Q: What does r2SCAN give for RhIr2Pt2 in C2/m, monoclinic?
A: The interband ε2 (0.5 eV) is 294, the interband ε2 (0.75 eV) is 118, the interband ε2 (1 eV) is 68, the interband ε2 (1.25 eV) is 51, the interband ε2 (1.5 eV) is 41 and the interband ε2 (2 eV) is 31.

Task: estimate the r2SCAN result for Ti4TaIr5 in P4/mmm.
Answer: interband ε2 (0.5 eV) 63, interband ε2 (0.75 eV) 24, interband ε2 (1 eV) 14, interband ε2 (1.25 eV) 13, interband ε2 (1.5 eV) 16 and interband ε2 (2 eV) 27

Q: What does r2SCAN give for Y3In4Ge in I4/mcm, tetragonal?
A: The interband ε2 (3 eV) is 14 and the interband ε2 (5 eV) is 8.7.

Task: estimate the r2SCAN result for Ag5As in Cmmm, orthorhombic.
Answer: interband ε2 (3 eV) 7.9 and interband ε2 (5 eV) 5.0

Q: What does r2SCAN give for Ca2Mg12Al7 in P-3, trigonal?
A: The interband ε2 (0.5 eV) is 56, the interband ε2 (0.75 eV) is 35, the interband ε2 (1 eV) is 44, the interband ε2 (1.25 eV) is 48, the interband ε2 (1.5 eV) is 51 and the interband ε2 (2 eV) is 30.

Task: estimate the r2SCAN result for Sc2RuIn3 in P63/mmc.
Answer: interband ε2 (0.5 eV) 43, interband ε2 (0.75 eV) 32, interband ε2 (1 eV) 38, interband ε2 (1.25 eV) 32, interband ε2 (1.5 eV) 28 and interband ε2 (2 eV) 21

Q: What does r2SCAN give for Pt2ZrAl in P6_3/mmc, hexagonal?
A: The interband ε2 (3 eV) is 19 and the interband ε2 (5 eV) is 9.8.

Q: What does r2SCAN give for VFe2Rh in P4/mmm, tetragonal?
A: The interband ε2 (3 eV) is 24 and the interband ε2 (5 eV) is 7.5.

Q: What does r2SCAN give for Sc5MgAl4 in P4/mmm?
A: The interband ε2 (0.5 eV) is 21, the interband ε2 (0.75 eV) is 20, the interband ε2 (1 eV) is 21, the interband ε2 (1.25 eV) is 29, the interband ε2 (1.5 eV) is 35 and the interband ε2 (2 eV) is 27.

Q: What does r2SCAN give for CaAlGe in P-6m2, hexagonal?
A: The interband ε2 (0.5 eV) is 11, the interband ε2 (0.75 eV) is 23, the interband ε2 (1 eV) is 17, the interband ε2 (1.25 eV) is 8.6, the interband ε2 (1.5 eV) is 12 and the interband ε2 (2 eV) is 13.

Q: What does r2SCAN give for MgNi2Al9 in I4_1/amd, tetragonal?
A: The interband ε2 (3 eV) is 16 and the interband ε2 (5 eV) is 5.3.

Task: estimate the r2SCAN result for ordered Mg0.5Zn0.5Pt in P4/mmm, tetragonal.
Answer: interband ε2 (0.5 eV) 7.9, interband ε2 (0.75 eV) 11, interband ε2 (1 eV) 15, interband ε2 (1.25 eV) 17, interband ε2 (1.5 eV) 19 and interband ε2 (2 eV) 15

Task: estimate the r2SCAN result for Pd3Te2 in Cmcm, orthorhombic.
Answer: interband ε2 (0.5 eV) 68, interband ε2 (0.75 eV) 45, interband ε2 (1 eV) 37, interband ε2 (1.25 eV) 32, interband ε2 (1.5 eV) 24 and interband ε2 (2 eV) 11

Task: estimate the r2SCAN result for LaCuAl6 in P4/mmm, tetragonal.
Answer: interband ε2 (3 eV) 24 and interband ε2 (5 eV) 6.1

Q: What does r2SCAN give for Ca2Zn2Al in C2/m, monoclinic?
A: The interband ε2 (3 eV) is 6.8 and the interband ε2 (5 eV) is 4.1.

Q: What does r2SCAN give for In2Sn5 in Immm?
A: The interband ε2 (3 eV) is 7.4 and the interband ε2 (5 eV) is 2.0.

Task: estimate the r2SCAN result for La2Pd3Ga4Sn in P-4m2, tetragonal.
Answer: interband ε2 (3 eV) 10 and interband ε2 (5 eV) 7.7

Q: What does r2SCAN give for Li7Ba2 in R-3m, rhombohedral?
A: The interband ε2 (0.5 eV) is 100, the interband ε2 (0.75 eV) is 43, the interband ε2 (1 eV) is 22, the interband ε2 (1.25 eV) is 12, the interband ε2 (1.5 eV) is 8.0 and the interband ε2 (2 eV) is 3.5.

Task: estimate the r2SCAN result for Pd4AuSb in C2/m.
Answer: interband ε2 (3 eV) 11 and interband ε2 (5 eV) 6.9

Q: What does r2SCAN give for Sr3Pt7In2 in R-3m, rhombohedral?
A: The interband ε2 (0.5 eV) is 61, the interband ε2 (0.75 eV) is 55, the interband ε2 (1 eV) is 51, the interband ε2 (1.25 eV) is 35, the interband ε2 (1.5 eV) is 22 and the interband ε2 (2 eV) is 18.

Task: estimate the r2SCAN result for Y4AuGaO in Cmcm, orthorhombic.
Answer: interband ε2 (0.5 eV) 12, interband ε2 (0.75 eV) 26, interband ε2 (1 eV) 33, interband ε2 (1.25 eV) 31, interband ε2 (1.5 eV) 27 and interband ε2 (2 eV) 19

Task: estimate the r2SCAN result for HfZr5Ga3 in P63/mcm.
Answer: interband ε2 (0.5 eV) 26, interband ε2 (0.75 eV) 21, interband ε2 (1 eV) 24, interband ε2 (1.25 eV) 25, interband ε2 (1.5 eV) 20 and interband ε2 (2 eV) 20

Task: estimate the r2SCAN result for NbV2Ga in P4/mmm, tetragonal.
Answer: interband ε2 (0.5 eV) 23, interband ε2 (0.75 eV) 41, interband ε2 (1 eV) 32, interband ε2 (1.25 eV) 30, interband ε2 (1.5 eV) 32 and interband ε2 (2 eV) 30

Q: What does r2SCAN give for VMoIr6 in P-6m2, hexagonal?
A: The interband ε2 (0.5 eV) is 46, the interband ε2 (0.75 eV) is 48, the interband ε2 (1 eV) is 42, the interband ε2 (1.25 eV) is 40, the interband ε2 (1.5 eV) is 44 and the interband ε2 (2 eV) is 43.